Calculations on La4AlIn3O4 (I4mm) with r2SCAN yield an E_form of -2.3 eV/atom. Calculations on molybdenum substituting for tungsten (next to 6 S) in NbW₃S₆Se₂ (Imm2) (site fraction 1/6) with HSEsol yield a DOS within ~0.4 eV of E_F of 0.192 states/eV per atom. Calculations on CoAg₂Cu₃(101̄0) surface (P3̄m1) (9.2 Å slab) with HSE06 (remark: doubtful: it includes the strain energy of another functional's geometry) yield a specific surface energy of 1.0 J/m². With MACE-MPA-0 (machine-learned potential), we obtain for Co₂CuAl₄ (I4/mmm) (remark: without LO-TO splitting) a highest-frequency Γ mode without LO–TO splitting of 291 1/cm. With r2SCAN+D3(BJ), we obtain for Ba2CaLa3Ge3Sn3 (C2) an E_form of -0.8 eV/atom. Calculations on a neutral aluminum antisite on the germanium site in GeAl₂O₄ (Ama2) (42-atom host supercell, chemical potentials taken from the elemental phases) with LDA (remark: doubtful: it includes the strain energy of another functional's geometry) yield an E_f of -1.2 eV. Calculations on RuTlF₆(112̄0) surface (R3̄m) (3.8 Å slab) with HSE06 yield a net magnetic moment μ of 0.4 μB per atom. With AM05, we obtain for SrLaCu₂Ga₁₂ (I4/mmm) a DOS within ~0.4 eV of E_F of 0.248 states/eV per atom.